Task: estimate the r2SCAN+rVV10 result for one Zr atom on free-standing graphene with a six-atom hole (one ring) whose 6 rim atoms each carry one F (where it lands) (remark: the spin state depends on the k-mesh).
Answer: Hirshfeld-partitioned spin magnetization on Zr 1.28 Bohr magnetons and total magnetisation 2 Bohr magnetons